Calculated properties

Within HSE06 with a spin-orbit shift, platinum diselenide/bismuth tellurochloride bilayer (remark: unreliable, as it has next to no gap) is found to have a calculated band gap of the bottom layer of 1.337 eV and a calculated band gap of the top layer of 1.741 eV.